crystal, space group, case, theory, remark, result
3C-CSi, F-43m, "Zn-for-Si substitution, net spin 3 μB at charge +1 and 2 μB at charge 0", r2SCAN + one-dimensional multiphonon theory with HSE06 coupling, "the carrier changes its orbital on the way; such values missed their lab check badly, and real capture can be far faster", "direct non-radiative multiphonon capture cross-section for holes at 300 K, defect initially in charge state 0 7.3e-15 cm²"
θ-Al2O3, C2/m, "N on O's site, on the O site with 3 Al neighbours at a mean 1.83 Å, net spin 1 μB at charge +2 and 0 μB at charge +1, in a metastable form at charge +1", HSE06 + one-dimensional multiphonon theory, "the repulsion is overstated; such values missed their lab check badly, and real capture can be far faster", "direct non-radiative multiphonon capture cross-section for holes at 300 K, defect initially in charge state +1 6.8e-23 cm²; direct non-radiative multiphonon capture cross-section for holes at 450 K, defect initially in charge state +1 5.2e-22 cm²; Cp (300 K, direct multiphonon capture, defect charge q = +1 before capture) 3.1e-16 cm³/s; Ea of the hole-capture cross-section σp(T) around 300 K (initial charge state q = +1) 0.14 eV"
wurtzite AlN, -, "vacant Al site neighboring a Si-for-Al substitution, net spin 2 μB at charge +2 and 3 μB at charge +1, in a metastable form at charge +2", DD-r2SCAN + one-dimensional multiphonon theory with HSE06 coupling, "may be a broken-symmetry spin state; the spin is unsure; the pair isn't bound at some charges; the carrier changes its orbital on the way; such values missed their lab check badly, and real capture can be far faster", "direct non-radiative multiphonon capture cross-section for holes at 300 K, defect initially in charge state +1 4.9e-18 cm²"
wurtzite GaN, P63mc, "Ge on Ga's site next to a vacancy of Ga, net spin 3 μB at charge +1 and 2 μB at charge 0", r2SCAN + one-dimensional multiphonon theory with HSE06 coupling, "the spin is unsure; from an extrapolated curve; such values missed their lab check badly, and real capture can be far faster", "direct non-radiative multiphonon capture cross-section for holes at 300 K, defect initially in charge state 0 3.9e-15 cm²"